DFT results

A neutral Zn vacancy in ZnAl3C3 (R3m) (28-atom cell, from the pure elements) was studied in PET-OMAD-S (machine-learned potential), where its E_form equals 2.93 eV.

A neutral Mo vacancy in WMoGe2Si2 (P4mm) (24-atom cell, from the pure elements) was studied in PBEsol, where its E_form equals 3.31 eV.

Within LDA, a neutral C-on-Si antisite defect (3-fold site) in Si2CGe (#160) (28-atom cell, chemical potentials of the pure elements) (remark: doubtful: it includes the strain energy of another functional's geometry) is found to have an E_form of 5.67 eV.

Within PBE+D4, neutral interstitial Li in beta-Si3N4 (28-atom cell, N-rich growth conditions) (remark: doubtful: it includes the strain energy of another functional's geometry) is found to have an E_form of 2.02 eV.

Within MACE-MPA-0 (machine-learned potential), a neutral S-on-Mo antisite defect in a sheet of MoW2S6 (36-atom cell, chemical potentials of the pure elements) is found to have an E_form of 5.00 eV.

Within PET-OMat-S (machine-learned potential), the neutral Sb vacancy (site 2 of 2) in ordered AlAs0.25Sb0.75 (#121) (32-atom cell, chemical potentials of the pure elements) (remark: doubtful) is found to have an E_form of 3.29 eV.

A neutral C vacancy in Ti3AlC (Pm-3m) (35-atom cell, from the pure elements) was studied in PET-OMAD-S (machine-learned potential), where its E_form equals 2.37 eV.

The neutral Si vacancy (next to 2 Mo, 5 Si and 3 W) in ordered W0.5Mo0.5Si2 (#65) (36-atom cell, chemical potentials of the pure elements) was studied in r²SCAN, where its E_form equals 2.88 eV.